- monoclinic SmPm₂Rb₃S₆ in C2/m, #12: r2SCAN+rVV10 shifted to the HSE06 gap static refractive index n(0) 2.16, ε_inf 4.67, refractive index n (λ = 589 nm) 2.27, static electronic birefringence 0.102, birefringence Δn at 589 nm 0.129, Abbe number 14
- monoclinic C₆H₁₄N₄O₆ in P2₁/c, #14: r2SCAN+rVV10 shifted to the HSE06 gap static refractive index n(0) 1.60, ε_inf 2.55, refractive index n (λ = 589 nm) 1.61, static electronic birefringence 0.217, birefringence Δn at 589 nm 0.226, Abbe number 50
- orthorhombic PbBaSi₂O₆ in Cmcm, #63: r2SCAN shifted to the HSE06 gap static refractive index n(0) 1.77, ε_inf 3.13, refractive index n (λ = 589 nm) 1.80, static electronic birefringence 0.029, birefringence Δn at 589 nm 0.031, Abbe number 41
- monoclinic SnRbCsSe₃ in C2/m, #12: r2SCAN+rVV10 shifted to the HSE06 gap static refractive index n(0) 2.11, ε_inf 4.44, refractive index n (λ = 589 nm) 2.24, static electronic birefringence 0.108, birefringence Δn at 589 nm 0.109, threshold energy for direct absorption of 1 per micrometer 2.75 eV
- tetragonal BiEu₂K₂Sb in P4mm, #99: r2SCAN+rVV10 shifted to the HSE06 gap static refractive index n(0) 2.54, ε_inf 6.47, refractive index n (λ = 589 nm) 2.27, static electronic birefringence 0.220, birefringence Δn at 589 nm 0.292, threshold energy for direct absorption of 1 per micrometer 1.47 eV
- monoclinic Re₂Y₃O₁₀ in C2/m, #12: r2SCAN shifted to the HSE06 gap static refractive index n(0) 2.53, ε_inf 6.38, refractive index n (λ = 589 nm) 2.83, static electronic birefringence 0.445, birefringence Δn at 589 nm 1.963, threshold energy for direct absorption of 1 per micrometer 1.47 eV
- monoclinic Nb₃Na₂Cl₉ in C2/m, #12: r2SCAN shifted to the HSE06 gap static refractive index n(0) 2.45, ε_inf 6.00, refractive index n (λ = 589 nm) 2.01, static electronic birefringence 0.026, birefringence Δn at 589 nm 0.090, threshold energy for direct absorption of 1 per micrometer 1.49 eV
- Cs2(O2)F6 in P1: r2SCAN shifted to the HSE06 gap static refractive index n(0) 1.81, ε_inf 3.28, refractive index n (λ = 589 nm) 1.99, static electronic birefringence 0.643, birefringence Δn at 589 nm 0.865, Abbe number 4.6
- monoclinic RbSbB₂O₆ in Cc, #9: r2SCAN shifted to the HSE06 gap static refractive index n(0) 1.67, ε_inf 2.79, refractive index n (λ = 589 nm) 1.69, static electronic birefringence 0.076, birefringence Δn at 589 nm 0.079, Abbe number 56
- K3EuSb2O6 in P-3m1: r2SCAN shifted to the HSE06 gap static refractive index n(0) 1.81, ε_inf 3.29, refractive index n (λ = 589 nm) 1.88, static electronic birefringence 0.082, birefringence Δn at 589 nm 0.111, Abbe number 12
- triclinic ZrNH₃F₄ in P1̄, #2: r2SCAN+rVV10 shifted to the HSE06 gap static refractive index n(0) 1.58, ε_inf 2.51, refractive index n (λ = 589 nm) 1.60, static electronic birefringence 0.049, birefringence Δn at 589 nm 0.052, Abbe number 71
- AcScUO6 in P-31c: r2SCAN shifted to the HSE06 gap static refractive index n(0) 1.98, ε_inf 3.92, refractive index n (λ = 589 nm) 2.02, static electronic birefringence 0.103, birefringence Δn at 589 nm 0.112, Abbe number 31
- orthorhombic La₃O₂F₅ in Pnma, #62: r2SCAN shifted to the HSE06 gap static refractive index n(0) 1.72, ε_inf 2.96, refractive index n (λ = 589 nm) 1.74, static electronic birefringence 0.021, birefringence Δn at 589 nm 0.023, Abbe number 61
- ZnPdF4 in I-4: r2SCAN shifted to the HSE06 gap static refractive index n(0) 1.68, ε_inf 2.83, refractive index n (λ = 589 nm) 1.71, static electronic birefringence 0.105, birefringence Δn at 589 nm 0.119, Abbe number 28
- PbAuF5 in C2/c: r2SCAN+rVV10 shifted to the HSE06 gap static refractive index n(0) 1.79, ε_inf 3.20, refractive index n (λ = 589 nm) 1.84, static electronic birefringence 0.210, birefringence Δn at 589 nm 0.264, threshold energy for direct absorption of 1 per micrometer 2.74 eV
- Na2TlCeI6 in R3: r2SCAN+U shifted to the HSE06 gap static refractive index n(0) 1.86, ε_inf 3.47, refractive index n (λ = 589 nm) 1.91, static electronic birefringence 0.004, birefringence Δn at 589 nm 0.004, Abbe number 26
- monoclinic VCaTlS₄ in P2₁/m, #11: r2SCAN+rVV10 shifted to the HSE06 gap static refractive index n(0) 2.58, ε_inf 6.68, refractive index n (λ = 589 nm) 2.89, static electronic birefringence 0.030, birefringence Δn at 589 nm 0.108, threshold energy for direct absorption of 1 per micrometer 2.60 eV
- monoclinic C₇H₂Cl₃N in P2₁/c, #14: r2SCAN+rVV10 shifted to the HSE06 gap static refractive index n(0) 1.85, ε_inf 3.42, refractive index n (λ = 589 nm) 1.91, static electronic birefringence 0.553, birefringence Δn at 589 nm 0.632, Abbe number 18
- orthorhombic SnHf₂F₁₁ in Ibam, #72: r2SCAN shifted to the HSE06 gap static refractive index n(0) 1.77, ε_inf 3.12, refractive index n (λ = 589 nm) 1.21, static electronic birefringence 0.085, birefringence Δn at 589 nm 0.233, threshold energy for direct absorption of 1 per micrometer 1.63 eV
- monoclinic BaSeHI in C2/m, #12: r2SCAN+rVV10 shifted to the HSE06 gap static refractive index n(0) 1.91, ε_inf 3.64, refractive index n (λ = 589 nm) 1.97, static electronic birefringence 0.023, birefringence Δn at 589 nm 0.028, Abbe number 22
- trigonal NpRbCsBr₆ in P3̄1c, #163: r2SCAN+rVV10 shifted to the HSE06 gap static refractive index n(0) 1.74, ε_inf 3.01, refractive index n (λ = 589 nm) 1.78, static electronic birefringence 0.014, birefringence Δn at 589 nm 0.012, Abbe number 20
- triclinic C₁₃H₁₉Cl₂NO in P1̄, #2: r2SCAN+rVV10 shifted to the HSE06 gap static refractive index n(0) 1.70, ε_inf 2.87, refractive index n (λ = 589 nm) 1.73, static electronic birefringence 0.222, birefringence Δn at 589 nm 0.255, Abbe number 27
- triclinic C₁₁H₈Cl₂N₂OS in P1̄, #2: r2SCAN+rVV10 shifted to the HSE06 gap static refractive index n(0) 1.82, ε_inf 3.31, refractive index n (λ = 589 nm) 1.87, static electronic birefringence 0.323, birefringence Δn at 589 nm 0.358, Abbe number 23
- monoclinic SnPt₂Ti₂Si in Pm, #6: r2SCAN shifted to the HSE06 gap static refractive index n(0) 3.99, ε_inf 16.0, refractive index n (λ = 589 nm) 5.46, static electronic birefringence 0.020, birefringence Δn at 589 nm 0.152, threshold energy for direct absorption of 1 per micrometer 1.91 eV